First-principles data

At the PET-OMat-S (machine-learned potential) level, Co2Ni3Si10 (I4/mmm) shows an E_form of -0.41 eV/atom.
According to PBEsol, Ti3V2CN4 (R3m, rhombohedral) (6 GPa) has a ΔV/V0 of -1.842 %.
According to PBEsol, As (Pm-3m) has a N(EF) of 0.410 states/eV per atom and a C44 of 25.36 GPa.
According to PBE, ScGaO3 (R32, rhombohedral) has a C33 of 271.3 GPa, a C44 of 69.01 GPa, a polycrystalline Poisson's ratio ν (Hill average) of 0.315, a polycrystalline longitudinal elastic wave velocity vl of 7.652 km s⁻¹, a polycrystalline transverse sound velocity of 3.978 km s⁻¹ and an elastic Debye temperature θD of 594.9 K.
At the r²SCAN level, Nb6BiSb (Pm-3) (+1.5% shear strain between [001] and [110]) shows an average distance from each atom to its closest neighbor of 2.709 Å, a minimum first-shell distance around Nb of 2.623 Å and a longest Nb bond length in the first coordination shell of 3.288 Å.
According to rigid-ion Morse (force field), SnGe2SiO8 (Pmmm, orthorhombic) (+1.5% equibiaxial strain in (001), other strain components zero) has an E_strain of 9.555 meV/atom and an average in-plane stress (tensile positive) of 10.06 GPa.
According to PBE0@PBE, γ-SnF2 (P41212) has a theoretical E_gap of 4.79 eV.
According to SevenNet-0 (machine-learned potential), HfZrN2 (P4/mmm) (at 3 GPa) has a V/N of 11.9 Å^3/atom.